First-principles data

RhBaTeO6, (11-20)-cut slab, approximately 8 Å thick, indexed in the ordered unit cell, with Se on the outermost O sites by r2SCAN (remark: doubtful: the cell isn't fully relaxed) → max. atomic spin moment ms 0.529 Bohr magnetons
Zr3Ni4Si4 (Immm), Hf substituting for Zr (12-fold site), 1 in 9 by r2SCAN → a-axis length 3.851 Å, b 6.367 Å, c lattice constant 12.67 Å, avg. dopant–NN distance (12 neighbors) 2.782 Å, per-atom volume change ΔV/V0 -0.249 %